Calculated properties

Compound  Space group  System  Theory  Remark  Work function Φ [eV]  observed
cobalt (Co)  #194  (404̄3) surface, unreconstructed stepped surface, (101̄1) terraces with closely spaced top two planes, edge termination second lowest in PBEsol energy, with 6-fold coordinated Co as its least coordinated atom  GGA-PBEsol  not checked against measurements  4.76  Co (phase not stated): work function = 5 eV (clean surface in vacuum)